DFT results

tetragonal K2NaVOF5 (I4mm) was studied in r²SCAN + SOC, where its spin magnetization μ₀M equals 0.08 T.
Within r²SCAN, Pd2PtSn4 (C2/m) is found to have a Pd 4d partial density of states at the Fermi level per eV per Pd atom of 0.20, a Pt 5d partial density of states at the Fermi level per eV per Pt atom of 0.20, a Sn 5s partial density of states at the Fermi level per eV per Sn atom of 0.077 and a Sn 5p partial density of states at the Fermi level per eV per Sn atom of 0.38.
MnCo3As4 (P2/m) was studied in r²SCAN (remark: metallic, and in good metals electrons carry most of the heat), where its bulk-to-shear modulus ratio equals 1.77, its compressional wave velocity equals 5.09 km/s, its S-wave velocity VS equals 2.89 km/s, its mean sound speed equals 3.21 km/s, its Debye temperature (ΘD) equals 391 K and its κ_min equals 1.0 W/(m K).
Within r²SCAN, orthorhombic Ac2Pd2Au (Cmmm) is found to have a Vzz(Ac) of 17.0 ×10²¹ V/m², an asymmetry parameter of the electric field gradient at Ac of 0.47, a Vzz(Pd) of 13.4 ×10²¹ V/m², an asymmetry parameter of the electric field gradient at Pd of 0.93, a magnitude of e²qQ/h at the Pd site of 213 MHz and a position of the highest-frequency peak in the palladium NQR spectrum of 57.0 MHz.
Within r²SCAN, monoclinic Sr3Pd2Sn3 (C2/m) is found to have a per-atom electron population of the occupied Pd(4d) states of 9.5, an EF-referenced center of mass of the occupied Pd 4d partial DOS of -3.18 eV, a per-atom electron population of the occupied Sn(5s) states of 1.7, an EF-referenced center of mass of the occupied Sn 5s partial DOS of -7.13 eV, a per-atom electron population of the occupied Sn(5p) states of 3.3 and an EF-referenced center of mass of the occupied Sn 5p partial DOS of -1.92 eV.
Within r²SCAN shifted to the HSE06 gap, triclinic ordered Mg0.5Cd0.5S (P1) is found to have a photon energy at which the direct absorption coefficient reaches 1 μm⁻¹ of 3.06 eV, a calculated offset of the absorption onset above the band gap of 0.10 eV, a photon energy at which the direct absorption coefficient reaches 10 μm⁻¹ of 4.06 eV, an optical absorption coefficient for vertical transitions at a wavelength of 589 nm of 0.00 per μm and an ideal solar conversion efficiency of a 0.5 micron thick PV cell without phonon-assisted absorption of 4.0 %.
SrScMg2 (P4/mmm) was studied in r²SCAN, where its resistivity–mean free path product along the worst axis equals 24.1 ×10⁻¹⁶ Ω m² and its transport spin polarisation equals -16 %.
Within r²SCAN+rVV10 shifted to the HSE06 gap, triclinic C8H9N5O2S (P-1) is found to have a photon energy at which the direct absorption coefficient reaches 1 μm⁻¹ of 4.69 eV, a calculated offset of the absorption onset above the band gap of 0.01 eV, a photon energy at which the direct absorption coefficient reaches 10 μm⁻¹ of 4.80 eV, an optical absorption coefficient for vertical transitions at a wavelength of 589 nm of 0.00 per μm and an ideal solar conversion efficiency of a 0.5 micron thick PV cell without phonon-assisted absorption of 0.0 %.
orthorhombic CaTm2S4 (Pnma) was studied in r²SCAN, where its E(VB) − E(VB−1) equals 0.11 eV.
Within r²SCAN, La4Ag2N (C2/m) is found to have a bulk modulus of 54 GPa.
Within r²SCAN, TiAs2 (Pnnm) is found to have a NN As–As separation of 2.55 angstrom and a shortest Ti–As distance of 2.62 angstrom.
RbTlBeBr4 (P21/m) was studied in r²SCAN+rVV10, where its volume equals 30.9 Å3/atom.